Formula & Symmetry & Case & Theory & Remark & Surface energy σ [J/m^2] \\
\hline
monoclinic SrCaHf$_2$O$_6$ & P2$_1$/m, no. 11 & (101) facet & r²SCAN+rVV10 & - & 1.54 \\
Ni(NO3)2 & Pa-3 & (201) surface & r²SCAN+U+rVV10 & - & 0.52 \\
trigonal BaBe$_2$As$_2$ & P-3m1, no. 164 & (01-11) facet & r²SCAN+rVV10 & - & 0.38 \\
TaNb11Si11B & Imm2 & (001) surface & DFT-r2SCAN & - & 1.79 \\
monoclinic RhHfF$_7$ & P2$_1$/c, no. 14 & (10-1) facet & DFT-r2SCAN & - & 1.03 \\
orthorhombic Cu$_5$Au$_4$Si & Cmmm, no. 65 & (001) facet & DFT-r2SCAN & - & 1.25 \\
orthorhombic La$_3$InTe$_2$ & Cmcm, no. 63 & (111) facet & r²SCAN+rVV10 & - & 0.72 \\
Sc2Zr3In10Pb5 & F222 & (010) surface & DFT-r2SCAN & - & 0.67 \\
tetragonal Ta$_3$Au$_4$ & I4/mmm, no. 139 & (001) facet & DFT-r2SCAN & - & 1.16 \\
rhombohedral In$_{31}$NbSe$_{32}$ & R3m, no. 160 & (0001) facet & r²SCAN+rVV10 & - & 0.13 \\
perovskite cadmium metastannate & - & (112) facet & DFT-r2SCAN & - & 1.37 \\
MgCdTeSe & R3m & (11-20) surface & r²SCAN+rVV10 & - & 0.43 \\
CoPt2B2 & R-3m & (10-11) surface & DFT-r2SCAN & - & 0.79 \\
trigonal YAlSiTe & P-3m1, no. 164 & (0001) facet & r²SCAN+rVV10 & - & 0.16 \\
hexagonal Os$_3$Ir & P6$_3$/mmc, no. 194 & (10-10) facet & DFT-r2SCAN & - & 3.40 \\
monoclinic GaAlO$_3$ & C2/c, no. 15 & (22-1) facet & DFT-r2SCAN & - & 1.37 \\
tetragonal GeSi$_7$ & I-42m, no. 121 & (112) facet & r²SCAN+rVV10 & may be polar & 1.75 \\
monoclinic aluminum sulfide & Cc, no. 9 & (100) facet & DFT-r2SCAN & may be polar & 0.66 \\
orthorhombic YPd$_2$Si & Pnma, no. 62 & (110) facet & DFT-r2SCAN & - & 1.42 \\
rhombohedral TlBa$_4$InTa$_2$O$_{12}$ & R-3, no. 148 & (10-14) facet & DFT-r2SCAN & - & 1.13 \\
tetragonal NbFe$_2$Ni$_8$Ga$_5$ & P4/mmm, no. 123 & (201) facet & DFT-r2SCAN & - & 1.95 \\
rhombohedral Y$_3$AlO$_6$ & R-3, no. 148 & (11-23) facet & DFT-r2SCAN & - & 1.33 \\
rhombohedral W$_3$Mo$_3$Al$_2$ & R32, no. 155 & (10-10) facet & DFT-r2SCAN & - & 3.13 \\
monoclinic Pt$_4$AgAu & Cm, no. 8 & (001) facet & DFT-r2SCAN & - & 1.10 \\
tetragonal ZnAu$_2$SnS$_4$ & I-4, no. 82 & (101) facet & r²SCAN+rVV10 & - & 0.26 \\
cubic Lu$_2$Ni$_2$O$_7$ & Fd-3m, no. 227 & (110) facet, no spin & DFT-r2SCAN & may be polar & 1.89 \\
cubic Mg$_{13}$Cd$_4$Al$_{12}$ & I-43m, no. 217 & (310) facet & DFT-PBEsol & - & 0.82 \\
tetragonal Li$_2$MgSiSe$_4$ & I-4, no. 82 & (110) facet & DFT-r2SCAN & - & 0.56 \\
monoclinic Ce$_2$ZrO$_6$ & C2/c, no. 15 & (11-1) facet & DFT-r2SCAN & - & 1.08 \\
hexagonal copper(II) selenide & P6$_3$mc, no. 186 & (0001) facet & DFT-r2SCAN & - & 0.34 \\
rhombohedral Fe$_4$AlSi$_3$ & R3, no. 146 & (01-12) facet & DFT-r2SCAN & - & 2.10 \\
Ta2C & P63/mmc & (10-12) surface & DFT-r2SCAN & - & 2.86 \\